First-principles data

B4Cr2VW3 (space group Amm2)
functional: r²SCAN
V 3d orbital occupancy per atom: 3.9
occupied V 3d band centre relative to EF: -2.85 eV
W 5d orbital occupancy per atom: 4.9
occupied W 5d band centre relative to EF: -4.22 eV
Cr 3d orbital occupancy per atom: 5.1
occupied Cr 3d band centre relative to EF: -2.66 eV

Hf2GeP (space group P63/mmc)
functional: r²SCAN
product of resistivity and electron mean free path along the least favourable axis: 30.0 ×10⁻¹⁶ Ω m²

KTlBa2F8 (space group P2/m)
functional: r²SCAN
energy above the ground-state hull: 57 meV per atom
crystal binding energy relative to isolated atoms: 4.43 eV atom⁻¹
mass per unit volume: 5.14 g cm⁻³
E_form (SOC): -3.249 eV atom⁻¹

Al10Nb (space group Fd-3m)
functional: r²SCAN
real permittivity ε′ at 633 nm: -6.8
imaginary dielectric function ε2(633 nm): 33

Fe6IrRh (space group P4/mmm)
functional: r²SCAN
Fe-3d N(EF) per eV per Fe atom: 0.28
Rh-4d N(EF) per eV per Rh atom: 0.16
Ir-5d N(EF) per eV per Ir atom: 0.22

MoVW (space group Amm2)
functional: r²SCAN
density of electronic states at εF: 0.42 per eV per atom

CrF6Rb2Tl (space group Fm-3m)
functional: r²SCAN+U shifted to the HSE06 gap
threshold energy for direct absorption of 10 per micrometer: 6.15 eV
direct absorption coefficient at 589 nm: 0.00 per μm
ideal solar cell efficiency η (thickness L = 0.5 μm, direct absorption): 0.0 %

B4H16LiY (space group P-42m)
functional: r²SCAN+rVV10
average Bader volume of Li: 3.6 Å^3
average Bader volume of Y: 13.8 Å^3
average Bader volume of B: 4.0 Å^3
average Bader volume of H: 10.9 Å^3

Br3La2O (space group C2/m)
functional: r²SCAN+rVV10 shifted to the HSE06 gap
theoretical excess of the optical onset over the energy gap: 0.06 eV
threshold energy for direct absorption of 10 per micrometer: 1.60 eV
direct absorption coefficient at 589 nm: 21 per μm
ideal solar cell efficiency η (thickness L = 0.5 μm, direct absorption): 29.7 %

FeK2O6Te (space group R-3m)
functional: HSE
maximum magnitude of the atomic-sphere moment μ(Fe): 3.76 Bohr magnetons
maximum magnitude of the atomic-sphere moment μ(O): 0.19 Bohr magnetons

C2H8CdCl2N4S2 (space group Pmn21)
functional: r²SCAN+rVV10 shifted to the HSE06 gap
threshold energy for direct absorption of 1 per micrometer: 4.91 eV
theoretical excess of the optical onset over the energy gap: 0.28 eV
threshold energy for direct absorption of 10 per micrometer: 5.09 eV
direct absorption coefficient at 589 nm: 0.00 per μm
ideal solar cell efficiency η (thickness L = 0.5 μm, direct absorption): 0.0 %

InO6SbSr2 (space group P21/c)
functional: r²SCAN shifted to the HSE06 gap
threshold energy for direct absorption of 1 per micrometer: 4.09 eV
theoretical excess of the optical onset over the energy gap: 0.53 eV
threshold energy for direct absorption of 10 per micrometer: 4.51 eV
direct absorption coefficient at 589 nm: 0.00 per μm
ideal solar cell efficiency η (thickness L = 0.5 μm, direct absorption): 0.0 %

As2Au (space group Pnnm)
functional: r²SCAN
absorptive part of the interband relative permittivity at 0.5 eV: 17
absorptive part of the interband relative permittivity at 0.75 eV: 23
absorptive part of the interband relative permittivity at 1 eV: 25
absorptive part of the interband relative permittivity at 1.25 eV: 25
absorptive part of the interband relative permittivity at 1.5 eV: 26
absorptive part of the interband relative permittivity at 2 eV: 23

Mg6YZr (space group P-6m2)
functional: r²SCAN
interstitial electron count per f.u.: 0.06

CsCuPuTe3 (space group Cmcm)
functional: HSE
remark: HSE06 closes the semilocal gap, though in our runs on magnetic salts it nearly always widened so narrow a gap, so its electrons may have settled in another state
theoretical bandgap: 0.00 eV

Bi2CSc2Ti2 (space group I4/mmm)
functional: r²SCAN
magnetic moment per atom: 0.00 Bohr magnetons per atom

PSbSnZn (space group Cc)
functional: r²SCAN with spin–orbit coupling
spin-orbit splitting energy Δ0 of the valence band: 0.37 eV
spin-splitting energy ΔE (VB): 41 meV
linear spin-splitting coefficient for holes: 1.1 eV Å
spin-splitting energy ΔE (CB): 19 meV
CB spin-splitting coefficient α: 1.2 eV Å

CaSr2Zn (space group Imm2)
functional: r²SCAN
shortest Ca–Zn distance: 3.11 Å
shortest Sr–Zn distance: 3.29 Å

Bi2NSSr6 (space group Fm-3m)
functional: r²SCAN+rVV10
formation energy per atom: -1.25 eV atom⁻¹

CrO8V3Zn2 (space group R-3)
functional: r²SCAN+U
effective density of states in the valence band at 300 K: 7.4e+20 per cm³
energy offset ΔE to the next same-spin valence band: 0.15 eV
separation of the valence-band edges of the two spin channels: 1.12 eV

AgAsCs2I6 (space group Fm-3m)
functional: r²SCAN with spin–orbit coupling
spin-splitting energy ΔE (VB): 0.00 meV
linear spin-splitting coefficient for holes: 0.00 eV Å
spin-splitting energy ΔE (CB): 0.00 meV
CB spin-splitting coefficient α: 0.00 eV Å

Ag2SiS3 (space group P21/c)
functional: r²SCAN
ΔE(VB1–VB2): 0.00 eV

Hf3Pd2Zn7 (space group R-3m)
functional: r²SCAN
EFG Vzz (Pd): -0.24 ×10²¹ V/m²
quadrupole asymmetry parameter for palladium: 0.00
absolute value of the nuclear quadrupole coupling constant of palladium: 3.75 MHz
highest NQR transition frequency for Pd: 1.13 MHz

La5Te7 (space group C2/m)
functional: r²SCAN+rVV10
DOS(EF) (with SOC): 0.17 per eV per atom

LaCu5Al7 (space group Imm2)
functional: r²SCAN
shear modulus of elasticity: 78.2 GPa
elastic modulus (E): 190 GPa
Poisson's ratio ν: 0.22
mass per unit volume: 5.44 g cm⁻³
inverse volume compressibility: 112 GPa
universal anisotropy index A^U: 0.06

B6MoTa2 (space group P6/mmm)
functional: r²SCAN
L* (CIELAB colour): 86
redness (a*): 1
colour coordinate b*: 0.00
C* (CIELAB color): 1

Ba4GaNbO8 (space group P21/c)
functional: r²SCAN shifted to the HSE06 gap
threshold energy for direct absorption of 1 per micrometer: 4.90 eV
theoretical excess of the optical onset over the energy gap: 0.21 eV
threshold energy for direct absorption of 10 per micrometer: 5.24 eV
direct absorption coefficient at 589 nm: 0.00 per μm
ideal solar cell efficiency η (thickness L = 0.5 μm, direct absorption): 0.0 %

Ga2Ru2V3 (space group R-3m)
functional: r²SCAN
C11: 351 GPa
C12: 128 GPa
C13: 104 GPa
C33: 377 GPa
C44: 90.2 GPa
C14: 27.2 GPa

NiY3 (space group Pnma)
functional: r²SCAN
plasma energy ħω_p: 1.57 eV
rms electron group velocity at EF: 1.60 ×10⁵ m/s
λ × ρ0: 35.4 ×10⁻¹⁶ Ω m²
smallest intraband plasma frequency: 1.48 eV
maximum plasma frequency: 1.67 eV
best-axis ρλ: 31.1 ×10⁻¹⁶ Ω m²

AlGa2Pd4Sc (space group R-3m)
functional: r²SCAN
absolute value of the nuclear quadrupole coupling constant of gallium: 8.53 MHz
highest NQR transition frequency for Ga: 4.26 MHz
EFG Vzz (Al): -0.87 ×10²¹ V/m²
quadrupole asymmetry parameter for aluminum: 0.00
absolute value of the nuclear quadrupole coupling constant of aluminum: 3.09 MHz
highest NQR transition frequency for Al: 0.928 MHz

Ca2Pd2Pt7Sr (space group R-3m)
functional: r²SCAN
shear modulus of elasticity: 64.1 GPa
elastic modulus (E): 169 GPa
Poisson's ratio ν: 0.32
mass per unit volume: 13 g cm⁻³
inverse volume compressibility: 153 GPa
universal anisotropy index A^U: 0.31

BaS2Se (space group P-421m)
functional: r²SCAN+rVV10
electron effective mass m*: 0.76 mₑ